First-principles data

intermetallic Ag₂Cu₂Sn in #107 was studied in DFT-HSE06, where its theoretical bandgap equals 0.00 eV.

the tantalum nickel arsenide TaNiAs in #189 was studied in MACE-MPA-0 (machine-learned potential), where its Hill shear modulus equals 64.33 GPa, its Young's modulus (Voigt–Reuss–Hill average) equals 174.2 GPa, its elastic modulus C11 equals 269.1 GPa, its elastic modulus C12 equals 147.9 GPa, its elastic modulus C13 equals 175.7 GPa and its elastic modulus C33 equals 253.8 GPa.

Within DFT-PBEsol, ordered HgS₀.₂Se₀.₈ in #82 is found to have a K_0 of 53 GPa.

ordered Mo₀.₂₅W₀.₇₅N₂ in #187 was studied in DFT-PBEsol, where its elastic modulus C33 equals 1016 GPa, its elastic modulus C44 equals 230.6 GPa, its maximum phonon frequency at Γ (simulation cell) equals 1095 cm^-1, its MoN₂–WN₂ mixing energy (P-6m2 endmembers as reference) equals -1.164 meV atom⁻¹, its ν_VRH equals 0.239 and its longitudinal wave velocity of the polycrystalline aggregate equals 7.825 km/s.

Ga₄BAs₅ in #119 was studied in DFT-r2SCAN, where its wavenumber of the lowest-lying optical phonon at the Brillouin zone centre (negative if imaginary) equals 64.94 cm^-1.

intermetallic Y₂Cu₂Sn in #10 was studied in SevenNet-0 (machine-learned potential), where its cell volume per atom equals 21.3 Å³ per atom.

Al₄N₃P in #6 was studied in TPSS, where its formation energy per atom equals -1.04 eV atom⁻¹.

RbO₂Cl in #63 (+1.8% shear strain between [001] and [100]) was studied in DFT-r2SCAN (remark: without LO-TO splitting), where its highest-frequency Γ mode without LO–TO splitting equals 829 cm^-1.